- RbKZnSi (Amm2): SevenNet-0+D3(BJ) (machine-learned potential) cell volume per atom 30.9 Å³/atom
- Ti₄Nb₄Si₅Ge₃ (Pm): r2SCAN meta-GGA density of states N(E) averaged over approximately EF ± 0.4 eV 0.495 states/eV per atom
- Al₂GaB₃N₆ (P31m): r2SCAN meta-GGA ΔEf -0.96 eV atom⁻¹
- Nb2Mo3 (C2/m): DFT (PBEsol) lowest zone-centre optic mode frequency (negative when imaginary) 157.7 cm^-1